Calculated properties

formula  symmetry  method  V/N [Å³/atom]
Ag2HgSiO4  I-4, tetragonal  DFT-LDA  12.7